Computed values

formula	case	theory	remark	result
Mo(110) slab with a p(2×1) array of O adatoms in threefold-coordinated hollows (½ monolayer)	surface Mo atom (bonded to O and 10 Mo, and to S of the adsorbate; 1.1 Å below the adsorbate-free surface's top heavy atom) beside reacted BuSH (split into C4H9S (on Mo) and H (on Mo)), coverage 0.89 per nm²	RPBE ΔSCF on r²SCAN+rVV10 geometries	its lab check passed, but had no case like this; other products may be lower	Mo 3d5/2 binding energy (referenced to the Fermi level, calibrated to one measured line) 228.07 eV; Mo 3d5/2 binding energy shift relative to the substrate peak 0.18 eV
transfer of one chlorine atom from adsorbed MoO(OH)Cl to the Mo/N-terminated β-Mo2N(001) surface to leave adsorbed MoO(OH)	-	r²SCAN+rVV10//rev-vdW-DF2	this method puts whole depositions too far uphill	ΔEr (each adsorbed species calculated separately) -0.23 eV